Calculated properties

Q: What does r2SCAN+rVV10 give for Im-3m Mo(100) on Fm-3m LiF(100) (remark: this method failed a lab check: work of separation)?
A: The work of separation is 0.579 J/m².

Q: What does r2SCAN+rVV10 give for cubic Si(111) covered by hexagonal ZnO(0001)A, lattice match 2?
A: The work of separation is 2.52 J/m², the shortest distance across is 1.62 Å and the interface dipole is 0.847 eV.

Task: estimate the r2SCAN+rVV10 result for cubic Rb2SnCl6(111) covered by fcc Pt(111) (remark: this method failed a lab check: work of separation).
Answer: work of separation 0.487 J/m²

Q: What does r2SCAN+rVV10 give for M'-GdTaO4(001) covered by orthorhombic perovskite NaMgF3(010)?
A: The work of separation is 1.58 J/m², the shortest distance across is 2.02 Å and the interface dipole is -0.368 eV.

Q: What does r2SCAN+rVV10 give for Fm-3m SrF2(110) on Fd-3m ZnCr2O4(110)?
A: The work of separation is 1.04 J/m², the shortest distance across is 2.03 Å and the interface dipole is -2.17 eV.

Task: estimate the r2SCAN+rVV10 result for cubic BaSe(100) covered by hexagonal WN(10-10) (remark: this method failed a lab check: work of separation).
Answer: work of separation 0.664 J/m²

Task: estimate the r2SCAN+rVV10 result for α-BiNbO4(010) covered by trigonal AlPO4(10-10).
Answer: work of separation 0.155 J/m², shortest distance across 2.84 Å and interface dipole 0.0772 eV

Task: estimate the r2SCAN+rVV10 result for cubic ScN(100) covered by cubic Xe(100).
Answer: work of separation 0.202 J/m², shortest distance across 3.43 Å and interface dipole -0.512 eV